With DFT (PBEsol), we obtain for Co10Rh5Ni [Pm] a mean distance between the rhodium site and the 12 closest atoms of 2.563 Å.
With DFT (PBE), we obtain for AlRh [C2/m] a mean distance between the rhodium site and the 12 closest atoms of 2.741 Å.